Calculations on BiNbO4 in C2 with r²SCAN yield a nearest neighbours (Nb–O) of 1.86 Å and a nearest neighbours (Bi–O) of 2.15 Å.

With r2SCAN + SOC, we obtain for Rb2Mg2SeS2 in C2/m a valence spin splitting of 0.00 meV, a valence spin splitting coefficient α of 0.00 eV Å, a conduction spin splitting of 0.00 meV and a conduction spin splitting coefficient α of 0.00 eV Å.

Calculations on Rh₂PdB₂ in Cc with r²SCAN yield a unscreened plasma energy of free electrons of 3.53 eV, a least unscreened plasma energy over polarisations of 3.22 eV, a lowest plasmon of 23.30 eV, a plasmonic quality −ε1/ε2 at 633 nm of 0.08, a sunlight absorbed by an opaque piece of 46 % and a daylight through a 10 nm film of 34 %.

With r2SCAN+rVV10, we obtain for Zr₂Br₃Cl in Pmn2₁ an electron effective mass of 1.00 electron masses.